With HSE, we obtain for a neutral C vacancy (next to 4 Hf and 2 Zr) in HfZr4C5 (space group I4/mmm) (50-atom cell, from the pure elements) (remark: doubtful: it includes the strain energy of another functional's geometry) a formation energy of 1.0 eV.
With HSE, we obtain for the (10-11) facet of hexagonal BaSi2 (space group P6/mmm) (17.3 Å thick) a density of states within about 0.2 eV of the Fermi level of 0.282 states/eV per atom.
With GGA-PBEsol, we obtain for monoclinic Ba2AgB2O6 (space group C2/m) a density of states within about 0.4 eV of the Fermi level of 0.116 states/eV per atom.
Calculations on a neutral Rh-on-Al antisite defect (next to 8 Rh) in orthorhombic Rh3CuAl4 (space group Pmmm) (cell size N_atoms = 32) with r²SCAN yield a mean outward shift of the defect site's first shell of neighbours of 0.070 Å and a largest shift of a host atom of 0.089 Å.
Calculations on C substituting for P in MgPt5P (space group P4/mmm) (1 in 4) with GGA-PBEsol yield a density of states within about 0.4 eV of the Fermi level of 0.470 states/eV per atom.
With PET-OMAD-S (machine-learned potential), we obtain for orthorhombic Sc8As2SeS5 (space group Immm) a transverse speed of sound in a polycrystal of 3.592 km/s and an elastic Debye temperature of 452.8 K.
With optB86b-vdW, we obtain for a sheet of GeGaSbSe (space group P3m1) (2 layers) (remark: doubtful) an ionization potential of 5.1 eV.
With r²SCAN, we obtain for the (10-10) facet of trigonal LiTl2TiCl6 (space group P-3m1) (11.9 Å thick) a calculated band gap of 0.7 eV.